At the r²SCAN level, Ba₂LaCu₄O₈ [#65] shows a Ba-site Vzz of 8.57 ×10²¹ V/m², an EFG asymmetry parameter η at the Ba site of 0.91, an unsigned quadrupole coupling constant (QCC) of Ba of 48.9 MHz, a highest nuclear quadrupole resonance frequency of barium of 27.6 MHz, a La-site Vzz of -12.0 ×10²¹ V/m² and an EFG asymmetry parameter η at the La site of 0.13.
According to r²SCAN, ZnGa₅Bi [#123] has an average QTAIM atomic volume of Zn of 15.0 Å³, an average QTAIM atomic volume of Ga of 19.0 Å³ and an average QTAIM atomic volume of Bi of 32.5 Å³.
At the r2SCAN+U+rVV10 level, K₅CrCl₈ [#65] shows a hole effective mass along c of 7.7 m0 and a hole mass along the a-axis of 39 m0.
At the r²SCAN level, La₂ScZrP₄ [#10] shows an elastic modulus c46 of 22.0 GPa.